HfFe2Pd8 in C2/m was studied in r2SCAN with spin–orbit coupling, where its MAE/V equals 0.38 MJ/m³, its magnetocrystalline energy equals 0.20 meV per magnetic atom, its μ₀H_a equals 1.8 T, its magnetic hardness parameter κ equals 1.30, its theoretical maximum energy product equals 57 kJ/m³ and its spin magnetization μ₀M equals 0.53 T.